Calculated properties

## a-SiO2 in the dried state (surface concentration of free OH: 1.4/nm²) with Si sites that are strained and exposed, reaction O-H* + SiMe3(NMe2) → O-SiMe3* + HNMe2 (SiMe3(NMe2) = (dimethylamino)trimethylsilane), supercell area of 1.45 nm²
r²SCAN+rVV10 results
remark: one patch of a glass that a learned potential made; the slab has a lower form
Bader charge of the reacting O atom at the transition state: -1.61 e
Bader charge of the reacting H atom at the transition state: 0.47 e
Bader charge of the reacting Si atom at the transition state: 2.98 e
Bader charge of the reacting N atom at the transition state: -1.32 e